First-principles data

AlAtBr6 (P2_1); r2SCAN+rVV10; energy above the convex hull: 0.0 meV/atom; crystallographic density Dx: 4.36 g/cc; ΔHf (incl. SOC): -0.730 eV per atom